First-principles data

According to transition-state theory on optB88-vdW//r²SCAN+rVV10, the reaction Mo(NtBu)2(NMe2)2 → Mo(NtBu)2(NMe2)* + NMe2* (Mo(NtBu)2(NMe2)2 = bis(tert-butylimido)bis(dimethylamido)molybdenum) at a full inhibitor layer of 3-hexyne (bound by hexyne → C6H9* + ½ H2; 3.3 per nm²) on Mo(110) (clean surface) (10 Pa gas pressure, 1.54 nm² cell) (remark: not checked against measurements; from a constrained structure, not a true saddle; with estimated vibrations) has a log10 of the reactive sticking coefficient at 250 °C of -38.4. According to optB88-vdW//rev-vdW-DF2, the reaction TiBr* + H* → Ti* + HBr* on Si-terminated C49-TiSi2(021) (axes a < c < b) (remark: the same calculation in rev-vdW-DF2 missed its lab check; only an estimate, as no saddle converged) has a reaction barrier referenced to the separately adsorbed reactants of 2.46 eV. According to DFT-HSE06, H interstitial in amorphous In-Ga-Zn-O (In:Ga:Zn = 4:2:3) (remark: a learned potential made the glass; not checked against measurements; leaves out levels buried in the valence band; some of its traps are shallow in r2SCAN, and may ionise in a larger cell) has a standard deviation over sites of the filled Kohn-Sham defect level (charge -1, as a hydroxyl beside two trapped electrons) of 0.44 eV. At the LDA on r²SCAN+rVV10 geometries level, a shorted MIM capacitor with a wurtzite Al0.67Sc0.33N(0001) dielectric and Pt(111) electrodes (8 cation planes thick, ordered alloy with zigzag chains of the rarer cation, fcc Pt strained to fit the film, abrupt single-domain model, with 1/3 N removed for each outermost cation at its top interface, polarized toward the top interface) (remark: not checked against measurements; includes any change in the interface's reconstruction) shows an energy change from the stoichiometric interface (relative to N2 at 0 K, uncorrected) of 2.17 eV per N removed. According to ωB97M-V/SMD//B3LYP-D4, water attack on cluster-modeled InP (InCl2(H2O)-PH2) with In-P bond rupture in aqueous solution (+3 explicit H2O, pure H2O, hydrolysis) (remark: this method missed its lab check; includes the metal's uptake of water; the metal may hold too few waters) has an electronic energy of the pre-reaction complex with respect to the separated reactants of -44.9 kJ mol⁻¹, an electronic energy of the first transition state relative to the separated reactants (H transfer) of 42.9 kJ/mol, an electronic energy of the intermediate relative to the separated reactants (with the bond whole and no new group other than water on the metal) of -24.4 kJ/mol, an electronic energy of TS2 (In-P bond cleavage) relative to the separated reactants of -13.3 kJ mol⁻¹ and an E_elec(PC) rel. to isolated reactants of -14.3 kJ mol⁻¹. At the DFT-r2SCAN level, Rh (space group Fm-3m, cubic) (compressed along the [100] axis, cell otherwise free to relax) shows a small-strain Young's modulus of 331 GPa. According to r²SCAN+rVV10, Al_2/O-TiN(111) (full O layer on the next N sites) (no reaction with the surface) (remark: this method missed its lab check; an idealized termination) has an energy of the heaped or upright form less the flat-lying form of 1.23 eV. At the ωB97M(2)//PBE0-D3(BJ) level, the gas-phase reaction WEt6 + H2O → WEt5(OH) + C2H6 (remark: not checked against measurements) shows a ΔH_rxn at 298 K of -142.5 kJ mol⁻¹. At the RPBE-D3//r²SCAN+rVV10 level, dicobalt hexacarbonyl tert-butylacetylene adsorbed on Ge(100)-(2×1), with one H on each dimer atom (coverage 0.78 per nm², intact) (remark: not checked against measurements) shows an adsorbate binding energy Eb (more negative = stronger binding) of -0.57 eV. According to PBEsol + Boltzmann transport, Al-terminated CsCl-type NiAl(100) under a thin melt-quenched Al2O3 layer (layer atom density 50 per nm², sample mean (N = 2), simulation cell area 131 Å²) (remark: the same calculation in r2SCAN missed its lab check on pure metals; a learned potential made the layer) has a diffusivity of surface scattering, 1 - p (0 if perfectly specular) of 0.676 and a thickness-normalised excess resistivity Δρ·d for one surface of a thick film of 7.74 μΩ cm nm. According to rev-vdW-DF2, a 5-layer stack of WSe2 in AbA CaC BcB CaC AbA stacking (stacking order: bottom → top, anions: uppercase) (remark: not checked against measurements) has an in-plane lattice parameter a constrained to the monolayer value of 3.299 Å, a binding energy per pair of adjacent layers of 22.47 meV/Å², a potential step (top vacuum minus bottom vacuum) of 0.0 mV and an out-of-plane 2D polarization (positive upward) of 0.000 pC/m. According to a collision-limit estimate on PBE0-D3(BJ), the gas-phase reaction IrH(PF3)4 → Ir(PF3)4 + H (remark: not checked against measurements) has a log10(k∞,max/s⁻¹) at 200 °C of -19.1, a log10(k∞,max/s⁻¹) at 300 °C of -12.6 and a log10(k∞,max/s⁻¹) at 400 °C of -8.0. According to r²SCAN+rVV10, h-BN-like Al0.75Sc0.25N with 18.8% Zr and 6.25% compensating vacancies on the cation sublattice, constrained to be planar (relaxed lattice parameters and positions (zero stress), one Al24Sc12Zr9N48 SQS, no configurational averaging) has an effective coordination of N atoms of 4.0 and an average first-shell bond length of N of 2.023 Å. At the scalar-relativistic r²SCAN level, an isolated system of one neutral hydrogen atom and one neutral ruthenium atom (lowest-energy electronic solution found) shows an energy separation of the two lowest-lying electronic configurations found at an internuclear distance of 0.05 Å of 0.20 eV, an energy separation of the two lowest-lying electronic configurations found at an internuclear distance of 0.07 Å of 0.17 eV, an energy separation of the two lowest-lying electronic configurations found at an internuclear distance of 0.1 Å of 0.13 eV, an energy separation of the two lowest-lying electronic configurations found at an internuclear distance of 0.125 Å of 0.05 eV, an energy separation of the two lowest-lying electronic configurations found at an internuclear distance of 0.15 Å of 0.10 eV and an energy separation of the two lowest-lying electronic configurations found at an internuclear distance of 0.2 Å of 0.07 eV. At the LDA + Kubo-Greenwood on PBEsol geometries level, randomly distributed Al vacancies in Al3Ru2 (space group I4/mmm, tetragonal) (Al-site fraction 10%, overall site fraction 6.0/100, no phonons, direction-averaged) (remark: not checked against measurements) shows a residual resistivity ρ0 of 91.2 μΩ-cm and a ratio of residual resistivity ρ0 to defect content of 15 μΩ cm per % of sites. According to r²SCAN+rVV10 on rescaled rev-vdW-DF2 geometries, a single Pt-for-Si substitution 0.6 Å beneath the terminating Ni layer of δ-Ni2Si(100) (lattice parameters b < a < c) (remark: the same calculation in rev-vdW-DF2 missed its lab check on pure metals) has a segregation energy relative to the equivalent site 3.5 Å below the surface (negative if this site is favored) of -0.19 eV.